First-principles data

Cd8 Se1 Te7 (R3m, #160) by MACE-MPA-0 (machine-learned potential) → bulk modulus 34 GPa
Au1 Fe1 Ni2 (R-3m, #166) by EAM (force field) → bulk modulus 133 GPa
NbIrPb (F-43m) by DFT (LDA) → bulk modulus 185 GPa
HfSi3C4 (Amm2) by MACE-MPA-0 (machine-learned potential) → bulk modulus 176 GPa
La2 Nb1 O8 Ta1 (C2, #5) by SevenNet-l3i5 (machine-learned potential) → bulk modulus 110 GPa
Tl2PdF3I (Amm2) by SevenNet-l3i5 (machine-learned potential) → bulk modulus 16 GPa
cubic Laves phase LaAl2 by HISS → bulk modulus 72 GPa [experimental value: bulk modulus 69 GPa]
La2Pd4As3Sb (P-4m2) by PET-OMat-S (machine-learned potential) → bulk modulus 101 GPa
Au4In (I4/m) by DFT-PBEsol → bulk modulus 147 GPa
Nb1 O12 Sb6 (R-3, #148) by SevenNet-l3i5 (machine-learned potential) → bulk modulus 23 GPa
Be1 Cd3 Se1 Te3 (P3m1, #156) by DFT-PBEsol → bulk modulus 46 GPa
Co6 Fe5 Ga1 (Immm, #71) by MACE-MPA-0 (machine-learned potential) → bulk modulus 205 GPa
Fe5 Si1 Sn2 (Cmmm, #65) by PET-OMat-S (machine-learned potential) (remark: not the ground state) → bulk modulus 34 GPa
Pb1 S1 Se1 Sr1 (R3m, #160) by DFT-PBEsol → bulk modulus 53 GPa
MgZn3Se4 (P-4m2), on the lattice of CdZn3Se4 by PET-OMat-S (machine-learned potential) → bulk modulus 47 GPa
As1 Co1 Pd1 (Pnma, #62) by DFT-PBEsol → bulk modulus 197 GPa